La2Os2I (P63/mmc): theory against experiment

### Band gap
| source | value | notes |
|---|---|---|
| PBE | 0.00 eV | calculated |
| r2SCAN | 0.00 eV | calculated |
| r2SCAN+rVV10 | 0.00 eV | calculated |
| experiment | 0 eV | a metal, no gap |